First-principles data

When PdCu15Sr16 (P-6m2) is calculated with HSEsol, the density of states within about 0.4 eV of the Fermi level is 0.464 states/eV per atom. When TlAgS2 (C2/m) is calculated with PET-MAD-S 1.6 (machine-learned potential), the bulk modulus is 68 GPa. When Cu2SiSe3 (Cmc21) is calculated with DFT (PBEsol), the formation energy is -0.27 eV per atom. We ran PET-OMAD-S (machine-learned potential) on P substituting for Ge in Sn2GeSi2 (C2/m) (1 in 6) and found that its substitution energy is -0.07 eV.